Calculated properties

HSE06 hybrid DFT run on O→O hop of Pt across Si⁴⁺ at the (001) Si/SiO₂ interface (model A, site 15, θ(Si–O–Si) = 140°, 139°) finished: formation energy E_f relative to the atom in bulk crystalline Si = 2.88 eV, energy barrier for the hop = 1.89 eV
r2SCAN meta-GGA run on As_Si at the a-Mo₀.₃₃Si₀.₆₇/Si contact (plane 4, site 1, 4 Si neighbours, sample 1) finished: volume increase due to the dopant = 3.47 Å3, remaining energy difference once the dopant is removed = 0.0012 eV, unsigned residual change in volume following dopant removal = 0.053 Å3
PET-MAD (a learned potential) run on C hopping along Si³⁺-O-Si⁴⁺ at a Si(110)/SiO2 interface, model A (across 7: Si-O-Si 134°) at -0.1% strain finished: formation energy E_f relative to the atom in bulk crystalline Si = 4.33 eV, energy barrier for the hop = 1.82 eV
LDA (SIESTA, unrelaxed, basis: double-ζ polarised, mesh ang: 28, transmission mesh ang: 130) run on rhodium sigma-11 (332) grain boundary finished: area-specific resistance = 0.3192 fΩ m²